DFT results

Q: What does DFT (PBEsol) give for Ba₃Ag₂Sn₂ in C2/m?
A: The lowest optical phonon at the zone centre (negative if imaginary) is 49.07 cm⁻¹.

Q: What does HSE06 hybrid DFT give for the point defect In_Ag in Pd₅AgP in P4/mmm (on 1 of 4 sublattice sites)?
A: The substitution energy is -2.3 eV.